{"compound": "(101)-oriented alpha-cristobalite SiO2 with 4.9 Q3 Si-OH surface sites per nm²", "system": "band of the O-H stretch of weakly hydrogen-bonded OH bonded to Si (the higher in wavenumber of 2 such; one mode per cell) at the reacting site after the step Mg-O-H* + HfCl4 → Mg-O-HfCl3* + HCl (earlier: MgCp2 binds at O-H and loses Cp as CpH, then H2O replaces the grafted group's Cp with OH, releasing CpH), simulation cell of 1.6 nm²", "method": "rev-vdW-DF2", "remark": "such values missed their lab check in r2SCAN+rVV10; the product may have lower forms", "harmonic vibrational frequency [cm^-1]": 3649}